First-principles data

formula; symmetry; theory; result
H-LaBO₃; -; DFT-r2SCAN; "shear modulus of elasticity 45 GPa; modulus of elasticity 119 GPa"
RbHf6O2(CN2)3F15; P-6m2; r2SCANh; ΔEf -2.9 eV per atom
monoclinic RbRh₅S₈; C2/m, monoclinic; DFT-r2SCAN; magnetic moment 0.0 Bohr magnetons per atom
trigonal VWMo; P3m1, trigonal; DFT-r2SCAN; ΔEf -0.1 eV per atom